Computed values

compound, space group, theory, result
cesium iron oxide (CsFeO2), No. 64, PBE, density 4.53 g cm⁻³; formation energy with respect to competing phases -142 meV atom⁻¹; cohesive energy 4.47 eV per atom
Sr3RuMoO7, I4mm, r2SCAN, density 5.95 g cm⁻³; formation energy with respect to competing phases 98 meV atom⁻¹; cohesive energy 5.58 eV per atom; D(EF) 0.22 per eV per atom
Pb2BrCl3, Pmn21, r²SCAN+rVV10, density 6.26 g cm⁻³; formation energy with respect to competing phases 3 meV atom⁻¹; cohesive energy 3.30 eV per atom
Mn4FeSb5, C2/c, r2SCAN, density 6.98 g cm⁻³; formation energy with respect to competing phases 35 meV atom⁻¹; cohesive energy 3.18 eV per atom; D(EF) 0.42 per eV per atom